First-principles data

## (001) AlGa26NbTi8BaO5 surface (I4mm)
r²SCAN results
surface energy: 0.42 J/m2

## NiRhAl2 (Fm-3m), (331) surface, no spin
PBEsol results
surface energy: 1.91 J/m2

## (10-2) In3Tl2LiF12 surface (P21/c)
r2SCAN+rVV10 results
surface energy: 0.43 J/m2

## Ru2NbSn (I4/mmm), (102) surface
r²SCAN results
surface energy: 1.93 J/m2

## (010) Lu8Ge3RuO20 surface (P1)
r²SCAN results
remark: may be polar
surface energy: 1.11 J/m2

## (11-24) Ni4ThNd surface (P6/mmm), no spin
PBEsol results
surface energy: 1.48 J/m2

## PtAg3 (I4/mmm), (111) surface
r²SCAN results
surface energy: 1.22 J/m2

## (001) Bi2AgTe4 surface (C2/m)
r2SCAN+rVV10 results
surface energy: 0.25 J/m2

## (001) Cu3Zr2 surface (I4/mmm)
r²SCAN results
surface energy: 2.03 J/m2

## LiLa2SbO6 (P21/c), (011) surface
r²SCAN results
remark: perhaps lowered by a distortion
surface energy: 1.16 J/m2

## (100) Al3YTe6 surface (P2/m)
r2SCAN+rVV10 results
remark: may be polar
surface energy: 0.46 J/m2

## (0001) Cd3MgSb8Si2Br16 surface (P3m1)
r2SCAN+rVV10 results
surface energy: 0.10 J/m2

## Li4BaCa2Si2N6 (C2/m), (201) surface
r²SCAN results
surface energy: 0.55 J/m2

## (11-2) HoNaP4O12 surface (P21/c)
r²SCAN results
surface energy: 0.77 J/m2

## (001) GaSr4NaAs2Te3 surface (P21/c)
r2SCAN+rVV10 results
surface energy: 0.48 J/m2

## (100) Ga7Co2Mg3 surface (C2/c), no spin
r²SCAN results
surface energy: 1.02 J/m2

## Ag15Cd4O20 (P4/m), (110) surface
r²SCAN results
surface energy: 0.49 J/m2

## (331) Ni7Si surface (Fm-3m)
r²SCAN results
surface energy: 2.39 J/m2

## (100) AlIn2N3 surface (Cmc21)
r²SCAN results
surface energy: 1.70 J/m2

## Pr2Ti2O5S2 (I4/mmm), (001) surface
r²SCAN results
surface energy: 0.33 J/m2

## copper(I) nitrate (CuNO3) (R-3c), (11-26) surface
r2SCAN+U+rVV10 results
remark: may be polar
surface energy: 0.65 J/m2

## (110) InZn4Cd11PTe15 surface (Cm)
r²SCAN results
surface energy: 0.31 J/m2

## Ni11Mn3O16 (C2/m), (100) surface
r2SCAN+U results
surface energy: 2.07 J/m2

## (010) C2H6ON2 surface (P21/c)
r2SCAN+rVV10 results
surface energy: 0.18 J/m2